Computed values

With PBEsol, we obtain for ZrSn2SiO8 in Cmm2 a ρ of 5.999 g/cm^3, a ⟨dNN⟩ of 1.911 angstrom, a length of lattice vector a of 6.574 angstrom, a b of 6.596 angstrom, a c lattice constant of 6.189 angstrom and an average distance from the Zr site to its 6 nearest neighbors of 2.077 angstrom. Calculations on Tl2Ga2SeTe3 in Fmm2 with PBEsol yield a maximum distance from Tl to its first-shell neighbors of 3.510 angstrom. Calculations on Zr₄HfCN₄ in R3m with PET-MAD-S 1.6 (machine-learned potential) yield a heat of formation of -1.82 eV/atom. With HSE06@PBE, we obtain for Tl₉Sb₂AsS₉ in P3m1 ((112̄0) biaxial strain, ε = +2%) a theoretical energy band gap of 2.18 eV.